CdTaNbO6 (space group Cm) by MS-PBEl -> ΔH_mix relative to CdTa2O6 (C2/m) and CdNb2O6 (C2/m) -0.172 meV per atom